Calculated properties

[PET-OMat-S+D3(BJ) (machine-learned potential)] TiGeO4 [Cmmm], +1.6% biaxial strain in the (001) plane: elastic strain energy = 5.597 meV/atom, mean in-plane normal stress in the tension-positive convention = 5.406 GPa
[PET-OMAD-S (machine-learned potential)] AlGa2InSb4 [#160], +2% biaxial strain parallel to (11-20): elastic strain energy = 7.092 meV/atom, mean in-plane normal stress in the tension-positive convention = 1.836 GPa
[r²SCAN+rVV10] Ca2O8P2Sr [#166], +1.2% uniaxial deformation along [0001]: elastic strain energy = 1.026 meV/atom, axial stress under uniaxial loading (tensile positive) = 2.429 GPa
[RPBE] BaCdSb2 [I4/mmm], -1.5% biaxial strain in the (001) plane: elastic strain energy = 3.511 meV/atom, mean in-plane normal stress in the tension-positive convention = -1.217 GPa
[GGA-PBEsol] InGaZnO4 [R3m], +2% uniaxial strain along [11-20]: elastic strain energy = 2.029 meV/atom, axial stress under uniaxial loading (tensile positive) = 2.936 GPa
[SevenNet-l3i5 (machine-learned potential)] BCr [#63], (001)-plane biaxial strain: +1.6%, cell clamped out of plane: elastic strain energy = 8.340 meV/atom, mean in-plane normal stress in the tension-positive convention = 9.675 GPa
[PBEsol+U] WMoO6 [Fm-3m], +3% biaxial strain in the (001) plane, other dimensions held: elastic strain energy = 39.70 meV/atom, mean in-plane normal stress in the tension-positive convention = 15.14 GPa
[MACE-MPA-0 (machine-learned potential)] LaNbO4 [I41/a], +3% biaxial strain in the (001) plane: elastic strain energy = 16.13 meV/atom, mean in-plane normal stress in the tension-positive convention = 5.586 GPa
[MACE-MPA-0+D3(BJ) (machine-learned potential)] ilmenite-type MnNiO3 [R-3], -0.8% biaxial strain in the (11-20) plane: elastic strain energy = 1.345 meV/atom, mean in-plane normal stress in the tension-positive convention = -2.759 GPa
[GGA-PBEsol] Nb2O5 [#59], (010)-plane biaxial strain: -3%, cell clamped out of plane: elastic strain energy = 33.86 meV/atom, mean in-plane normal stress in the tension-positive convention = -13.86 GPa
[GGA-PBEsol] matlockite ClFPb, -1% biaxial strain parallel to (100): elastic strain energy = 0.947 meV/atom, mean in-plane normal stress in the tension-positive convention = -0.796 GPa
[rigid-ion Morse (force field)] GeO4Sn [#13], +2% biaxial strain parallel to (001): elastic strain energy = 10.57 meV/atom, mean in-plane normal stress in the tension-positive convention = 7.707 GPa
[CHGNet 0.3.0 (machine-learned potential)] MgCdCu4Si2Se8 [Pm], -1% biaxial strain in the (001) plane: elastic strain energy = 0.638 meV/atom, mean in-plane normal stress in the tension-positive convention = -0.464 GPa
[EAM (force field)] D022 Al3Ta, uniaxial ε_[001] = +2%, ε_⊥ = 0: elastic strain energy = 2.339 meV/atom, axial stress under uniaxial loading (tensile positive) = 2.243 GPa
[PET-OMAD-S (machine-learned potential)] WMo3N2 [Cm], -4.5% biaxial strain in the (001) plane, other dimensions held: elastic strain energy = 115.5 meV/atom, mean in-plane normal stress in the tension-positive convention = -39.13 GPa
[SevenNet-l3i5 (machine-learned potential)] rock-salt NSc [#225], (001)-plane biaxial strain: +2%, cell clamped out of plane: elastic strain energy = 12.73 meV/atom, mean in-plane normal stress in the tension-positive convention = 8.354 GPa